Computed values

amorphous InGaZnO4, O atom (bonded to 1 Ga and 2 Zn; 3.55 Å from the defect) at an O vacancy (charge +2; the missing O was bonded to 1 In, 1 Ga and 1 Zn; nearest metals In at 2.1 Å, Zn at 2.2 Å, Ga at 2.4 Å, Zn at 2.9 Å and Zn at 3.0 Å) | LAK on r2SCAN geometries (remark: such values missed their lab check; a learned potential made the glass) | C_Q(¹⁷O): 4.17 MHz
Ru (0001), bare, inhibitor layer of C6H6 (bound by C6H6 → C6H6*), inhibitor coverage 0.6 nm⁻² (molecules), 1.57 nm² cell | transition-state theory on r2SCAN+rVV10 (remark: this method missed its lab check on layers' densities and losses) | log10 of the molecular desorption rate constant in s⁻¹ at 150 °C: -16.8 | log10 of the molecular desorption rate constant in s⁻¹ at 250 °C: -10.4 | log10 of the molecular desorption rate constant in s⁻¹ at 350 °C: -6.0 | log10 of the molecular desorption rate constant in s⁻¹ at 450 °C: -2.9
amorphous SiO2 with 4.1 Si-CH3 per nm², etch step (*O)3Si(CH3) + HCl(g) → (*O)3SiCl + CH4(g) (HCl replacing CH3), at the Si that starts bonded to O at 1.61, O at 1.64, O at 1.66 and C at 1.84 Å, whose 1.84 Å bond breaks, 1.45 nm² cell | r2SCAN+rVV10 (remark: may include the release of crowding strain; one patch of a glass that a learned potential made; one site of one small amorphous model) | newly formed Si–Cl bond distance in the product state: 2.03 Å
baddeleyite-type HfO2, point defect Al(Hf), charge state -1, free-carrier scattering neglected, directionally averaged | r2SCAN + T-matrix and Boltzmann transport (remark: this method missed its lab check on dopants that give free carriers; the defect's scattering is probably a little low; the host's anharmonic force constants fit less well than usual) | 300 K lattice thermal conductivity at a defect density of 1E17 cm-3: 13.0 W/(m K) | κ_ph (T = 300 K, n_def = 1 × 10¹⁸ cm⁻³): 13.0 W/(m K) | κ_lat(300 K) at a defect concentration of 1×10¹⁹ cm⁻³: 12.8 W/(m K) | lattice contribution to the thermal conductivity at 300 K with 1 × 10²⁰ defects per cm³: 11.1 W/(m K) | phonon heat conductivity for 1 × 10²¹ defects per cubic centimeter at 300 K: 6.43 W/(m K)